Computed values

## Hf3Zr4Sc5Co2Bi4 (space group Amm2)
r2SCAN+rVV10 results
average DOS within approximately ±0.4 eV of the Fermi level: 0.747 states/eV per atom
mixing enthalpy with respect to Amm2 Hf4Zr2CoBi2 and Amm2 Zr2Sc4CoBi2: 38.17 meV atom⁻¹

## La2Cr2C3 (space group C2/m, #12), Fe_Cr center, on 1 of 8 sublattice sites
DFT-PBEsol results
ΔE_sub: 0.06 eV

## Hf2Co2In, slab cut parallel to the (100) plane, ≈7-Å-thick layer with the outermost Co substituted by Ni, indices in the ordered crystal's lattice basis
DFT-PBEsol results
theoretical bandgap: 0.00 eV

## ordered Sc3SiTe1.5Se0.5 (space group P-1, #2), neutral Sc_Si center, supercell size: 36 atoms, reference: pure elements
DFT (r2SCAN) results
remark: doubtful: the cell, or its vacuum, may be too small for this result
formation enthalpy: 4.04 eV